Crystal  Space group  Case  Theory  Remark  Result
TaC  Fm-3m  P migration by the interstitial mechanism, at rest P takes a site of C and pushes that atom out  PBEsol + harmonic transition-state theory on rescaled r²SCAN geometries and vibrations  not checked against measurements; the small cell strains the interstitial, raising its energy; the small cell strains the saddle, raising its energy; most of the impurity would be trapped at vacancies, so a measured diffusivity would be lower; reaching this path from the most stable site may cost more  log10 diffusivity (m²/s, T = 100 °C) -46.4; log10 diffusivity (m²/s, T = 400 °C) -29.1; log10 diffusivity (m²/s, T = 800 °C) -21.1; activation energy for diffusion from the Arrhenius slope at 400 °C 2.86 eV; log10 D0 (D0 in m²/s, T = 400 °C) -7.7
AlP (space group F-43m) doped with 7.6×10²⁰ cm⁻³ Ge occupying 3.12% of the P sublattice  -  neutral dopants in a periodic supercell, lattice constants fixed at the undoped r2SCAN values, -43m site symmetry, without SOC  HSE06 on r²SCAN geometries  not checked against measurements; another form is close in energy, and other methods may prefer it; its carriers are neither clearly free nor bound  conduction-band shift ΔEc relative to the undoped crystal, aligned at the host cores 0.028 eV; Bloch spectral weight of the CB edge 99 %; Ge-projected weight of the conduction-band edge 1.2 %
Al(C2H5)I2 adsorbed on Al/Cu-terminated η2-CuAl (001) (b < c < a axis convention)  -  -  detailed balance with unit sticking on RPBE//rev-vdW-DF2  the same calculation in rev-vdW-DF2 missed its lab check on binding energies  log10 k_des (s⁻¹) at 200 °C 5.0; log10 k_des (s⁻¹) at 300 °C 7.2; log10 k_des (s⁻¹) at 400 °C 8.7
amorphous Ga-Zn oxide (Ga:Zn = 5:1)  -  O atom (neighbours Ga at 1.82 Å (which has 4 O), Ga at 1.85 Å (4 O), Ga at 1.95 Å (5 O)), defect-free, quenched sample 1, 1 eV broadening, energy scale calibrated to ZnO's measured peak  LAK with a full core hole on r²SCAN geometries  such values missed their lab check; a learned potential made the glass  O K-edge onset energy (σ = 0.25 Mb) 533.23 eV; O K-edge XAS centroid (528–548 eV) 539.06 eV; E_peak (O K-edge XAS, peak 1 of 4) 535.0 eV; E_peak (O K-edge XAS, 2nd of 4 peaks) 538.6 eV; O K-edge XANES peak position (peak 3 of 4) 541.3 eV; position of the 4th of 4 absorption peaks at the O K edge 546.6 eV
an As dangling bond (backed by two Ga and one Al) near the interface of Al2O3 on As-terminated GaAs(001)  -  1.0 Å into the GaAs from interface 2, the lower As-terminated (001) face of GaAs against Al2O3, total charge 0, reaction: As-H + H2O → As-OH + H2  r²SCAN+rVV10  one path at one site in one model; not checked against measurements  energy of the reaction's starting structure, taking the isolated uncharged passivated site plus H2O in vacuum as zero -0.31 eV; energy of the final configuration relative to an isolated uncharged passivated centre and one H2O molecule in vacuum -0.53 eV
interstitial Zr in amorphous InGaZnO4  -  charge state q = +4, electron chemical potential at midgap, average over the cells' most stable sites  DFT (r2SCAN)  not checked against measurements; a learned potential made the glass  solution energy referenced to bulk Zr -8.63 eV; solution energy relative to a free Zr atom -14.29 eV
beta-Ga2O3  -  complex formed by a Li dopant on a Ga site and a Si dopant on a Ga site, charge +1, spin 1, on the Ga site with 4 O at a mean 1.84 Å and the Ga site with 4 O at a mean 1.84 Å, about C1 symmetry  DD-PBE0 on HSE06 geometries  -  N↑ − N↓ summed over all Ga atoms -0.04 electrons; N↑ − N↓ summed over all Li atoms 0.00 electrons; N↑ − N↓ summed over all O atoms 2.04 electrons; N↑ − N↓ summed over all Si atoms 0.00 electrons
Ga_Al substitutional defect near the Al2O3/Al0.25Ga0.75N(0001) interface  -  Al0.25Ga0.75N(0001)/a-Al2O3, Ga face, interface 1, 1.7 Å into a-Al2O3, site coordinated by 5 O  HISS  one site in one model; the same calculation in HSE06 missed its lab check  effective correlation energy U_eff at charge state -1 -1.18 eV